DFT results

* O abstraction from N2O* to give N2* and O* on Mo(110) bearing 1.7 PhEt per nm², 1.75 nm² cell, PhEt: ethylbenzene: optB88-vdW//rev-vdW-DF2 (remark: the same calculation in rev-vdW-DF2 missed its lab check on clean surfaces' barriers; the layer rearranges into a higher form than its reference, and a lower one may exist; the search may have missed a lower arrangement of the layer; no saddle was found on the path) peak energy of the proposed pathway relative to the adsorbed products at infinite separation 3.34 eV, top of the proposed energy profile, with the gas-phase reactant as the zero of energy -2.91 eV
* HI* dissociation into H* and I* on CH2CHCH2-covered Ir(111) (CH2CHCH2 coverage 2.9 nm⁻²), simulation cell of 1.03 nm² in the surface plane: optB88-vdW//rev-vdW-DF2 (remark: the same calculation in rev-vdW-DF2 missed its lab check on clean surfaces' barriers; no saddle, as the path falls straight to the products) peak energy of the proposed pathway relative to the adsorbed products at infinite separation 1.54 eV
* decomposition of Si3H8* to SiH3SiHSiH3* + H* over Ni/Si-terminated NiSi(111) in the presence of preadsorbed atomic chlorine (6.9 atoms/nm²), simulation cell of 1.16 nm² in the surface plane: rev-vdW-DF2 (remark: this method missed its lab check on clean surfaces' barriers; the layer rearranges into a higher form than its reference, and a lower one may exist; no saddle was found on the path) peak energy of the proposed pathway relative to the adsorbed products at infinite separation 0.91 eV
* the reaction SiH2Cl2* → SiHCl2* + H* on Si-terminated TaSi2(10-12) precovered with 7.9 Br per nm², 1.53 nm² cell: rev-vdW-DF2 (remark: this method missed its lab check on clean surfaces' barriers; the surface itself rearranges; the layer rearranges into a higher form than its reference, and a lower one may exist; the layer has a lower arrangement that the search missed; may include a further rebuilding of the surface; the barrier may be far too high, as the top wasn't joined to the reactant; no saddle, as the path falls straight to the products) peak energy of the proposed pathway relative to the adsorbed products at infinite separation 1.01 eV